Calculations on the (010) surface of Rb2Pd3S4 [Fddd] (5.4 Å film) with r2SCAN+rVV10 yield an ionisation energy of 3.68 eV.

Calculations on a two-dimensional crystal of Sn3S4Se2 with PBEsol+D3 yield an ionisation energy of 6.26 eV.